First-principles data

near-interfacial Si_i defect in a SiO2/Si3N4 stack, d = 2.4 Å from interface 1 (a-Si3N4 side), N_2O_1Si_1 neighbour shell at q = +2, N_2Si_1 at q = -2 / TASK (remark: one site in one model; the glass itself may hold the carrier; includes a wider rearrangement of the stack; the same calculation in HSE06 missed its lab check) / (+2/+1) charge transition level above the VBM of amorphous Si3N4: 0.44 eV